Within DFT (PBEsol), AgMnO$_{2}$ [Cmcm] ((001) biaxial strain, ε = +3%) is found to have a volume per atom of 13 Å³ per atom.
Experimentally, GaAs (F-43m) has a band gap of 1.4 eV (cubic, 298 K). cubic gallium monoarsenide was studied in B3LYP, where its calculated E$_{g}$^dir equals 1.591 eV.
Within PBE+U, Gd$_{3}$Pd$_{4}$Si$_{4}$ [Immm] is found to have a volume per atom of 18 Å³ per atom.
Within HSE06 hybrid DFT, SnHfSi$_{2}$O$_{8}$ [Cm] is found to have a calculated band gap of 4.9 eV.
Within DFT (PBEsol), ScInAlN$_{3}$ [Imm2] (uniaxial [001] strain of -0.5%) is found to have an energy relative to the unstrained structure of 0.355 meV/atom and an axial stress under uniaxial loading (tensile positive) of -1.816 GPa.
GaAl$_{6}$BP$_{8}$ [P$\bar{4}$2m] was studied in PET-OMAD-S (machine-learned potential), where its volume per atom equals 19 Å³ per atom.
Within DFT (PBEsol), Zn$_{2}$Sn$_{3}$O$_{8}$ [P6$_{3}$mc] ((0001) biaxial strain, ε = -1%) is found to have a volume per atom of 12 Å³ per atom.
Within DFT (PBEsol), a two-dimensional (2D) nanosheet of indium(II) selenide (uniaxial ΔL/L$_{0}$ = -0.8% along the in-plane direction orthogonal to a shortest lattice vector) is found to have an IP of 6.0 eV.
Within DFT (PBE), CdHgSeTe [Pmm2] is found to have an a-axis length of 4.558 angstrom, a b of 4.564 angstrom, a c lattice constant of 6.419 angstrom, a ρ$_{calc}$ of 6.462 g/cc and a ⟨d$_{NN}$⟩ of 2.756 angstrom.
PtNi$_{2}$CoAl$_{2}$ [P4mm] was studied in WC, where its electronic DOS in a window of about ±0.2 eV centered on the Fermi energy equals 0.848 states/eV per atom, its spin polarisation near the Fermi level equals -42.66 % and its maximum spin magnetic moment on a single atom equals 1.204 μB.
Within DFT-LDA, dimanganese diphosphate [P2$_{1}$/c] ((001) biaxial strain, ε = -0.8%) (remark: not the ground state) is found to have a longest Mn–X distance (X = first-shell neighbor) of 2.262 angstrom and an out-of-plane strain normal to (001) of 1.028 %.
PbCdSSe [R3m] (at a pressure of 2 GPa) was studied in PET-OMat-S (machine-learned potential), where its lowest zone-center optical phonon frequency (negative if imaginary) equals 63.54 cm⁻¹.
Within vdW-DF-cx, Cs$_{5}$NaSe$_{3}$ [P$\bar{6}$2m] is found to have a ΔH$_{f}$ of -1.2 eV/atom.
molybdenum sulfoselenide [P$\bar{3}$m1] was studied in GFN1-xTB (tight binding) (remark: doubtful: it relaxed to a cell whose proportions differ from the given one's by over 8%), where its volume per atom equals 19 Å³ per atom.
Within HSEsol, a sheet of GeSb2Se4 (+1% uniaxial strain in its plane, at right angles to a shortest lattice vector) (remark: doubtful) is found to have an EA of 4.9 eV.
InCu7O4 [C2/m] (+1.2% biaxial strain in the (001) plane) was studied in optB88-vdW (remark: doubtful), where its conduction-band effective mass equals 0.32 m₀.